We ran DFT-PBEsol on Nb2RuCu in Fm-3m and found that its volume per atom is 15.2 A^3/atom. We ran DFT-PBEsol on Hf2TiRu3Fe3Ge3 in Imm2 and found that its G_VRH is 106.7 GPa, its VRH Young's modulus is 277.0 GPa, its frequency of the highest optical mode at Γ in the computed cell is 285.0 1/cm, its ΔE_mix vs. F-43m TiRuFeGe and F-43m HfRuFeGe is 5.936 meV atom⁻¹, its ν (Hill average) is 0.298 and its longitudinal acoustic velocity (polycrystalline average) is 5.759 km/s.